First-principles data

C6H2B2Cl2Se4 (P-1, #2), at 2 GPa by optB88-vdW -> mean electron mass 1.28 electron masses
MgPb4SSe4 (I4/m, #87) by DFT-PBEsol -> mean electron mass 0.19 electron masses
ordered CsCuCdSe1.5S0.5 (Cm, #8), +1.5% uniaxial strain along [100] by DFT-PBEsol -> mean electron mass 0.28 electron masses
Kr (Im-3m, #229) by rSCAN -> mean electron mass 0.53 electron masses [measured: Kr (solid, Fm-3m): electron mass = 0.5 m_e (from Wannier series of methyl iodide impurity, impurity absorption spectra)]